Pt2CuAl (space group P4/mmm) by PBEsol -> elastic stiffness constant C13 184.9 GPa, elastic stiffness constant C33 281.1 GPa, elastic stiffness constant C44 113.1 GPa, VRH Poisson's ratio 0.316, longitudinal sound speed in the polycrystalline material 4.865 km s⁻¹, transverse sound velocity vt of the polycrystalline aggregate 2.526 km s⁻¹
ZrHfN2 (space group P-6m2) by r2SCAN -> bulk resistivity × MFP, basal plane 28.95 10⁻¹⁶ Ω m², (ρλ)_c 6.846 10⁻¹⁶ Ω m², VRH Poisson's ratio 0.252, longitudinal sound speed in the polycrystalline material 6.769 km s⁻¹, transverse sound velocity vt of the polycrystalline aggregate 3.896 km s⁻¹, Debye temperature from elastic constants 565.3 K